amorphous InGaZnO4, Ga atom (bonded to 4 O; 3.65 Å from the defect) at interstitial H (charge -1; as H on metal; nearest metals Zn at 1.7 Å, Zn at 1.8 Å, Ga at 3.0 Å, Ga at 3.0 Å and Zn at 3.2 Å) by LAK on r²SCAN geometries (remark: such values missed their lab check; a learned potential made the glass; usually not the lowest form at this charge) => ⁷¹Ga quadrupole coupling C_Q (eQV_zz/h) -21.3 MHz
amorphous InGaZnO_x (In/Ga/Zn molar ratio 1/3/2), Ga atom (bonded to 4 O at 1.82 to 1.90 Å), defect-free, melt-quenched sample 5 by HSE06 on r²SCAN geometries (remark: such values missed their lab check; a learned potential made the glass) => ⁷¹Ga quadrupole coupling C_Q (eQV_zz/h) 17.2 MHz